Compound, Space group, Theory, Remark, Mixing enthalpy with respect to Fm-3m Ba2ZrHfO6 and Fm-3m Ca2ZrHfO6 [meV per atom]
BaCaZrHfO6, "F-43m, #216", GGA-PBEsol, doubtful: the cell and its end members may not have kept one structure, 6.059